DFT results

Within DFT-r2SCAN, Mn substituting for Cu in Co2CuAl3 in P4/mmm (1 in 4) is found to have a lattice constant a of 2.819 Å, a lattice constant c of 8.835 Å, a mean distance from the doped site to its 14 nearest neighbours of 2.669 Å and a change in volume per atom of -0.650 %.
Sb2AsS2 in #12 was studied in HSE06+D3, where its lattice constant a equals 10.78 Å, its lattice constant b equals 3.934 Å, its lattice constant c equals 12.43 Å and its β of the conventional cell equals 114.5 °.
Tin-site iron in CsRbSnI6 in #216 (substitution level 1/4) was studied in DFT-r2SCAN, where its lattice constant a equals 11.68 Å, its mean distance from the doped site to its 6 nearest neighbours equals 2.768 Å and its change in volume per atom equals -2.432 %.
Within DFT-r2SCAN, Li2CrO2F in #164 (remark: not the ground state) is found to have a lattice constant a of 2.904 Å and a lattice constant c of 7.047 Å.
Zr4PdAg in P4/mmm was studied in DFT-r2SCAN, where its lattice constant a equals 3.303 Å and its lattice constant c equals 11.37 Å.
Within DFT-HSE06, a freestanding sheet of WMo2S5Te is found to have a lattice constant a of 3.211 Å, a lattice constant b of 16.61 Å and a height between the outermost atoms of 3.524 Å.
Au substituting for Pd in BaPd2Cu3 in P6/mmm (1 in 12) was studied in DFT-r2SCAN, where its lattice constant a equals 5.427 Å, its lattice constant c equals 4.179 Å, its mean distance from the doped site to its 6 nearest neighbours equals 2.630 Å and its change in volume per atom equals 0.608 %.
Lead-site gallium in ordered PbSnS1.5Se0.5 in #166 (substitution level 1/8) was studied in DFT-r2SCAN, where its lattice constant a equals 4.180 Å, its lattice constant c equals 41.08 Å, its mean distance from the doped site to its 6 nearest neighbours equals 2.956 Å and its change in volume per atom equals -1.502 %.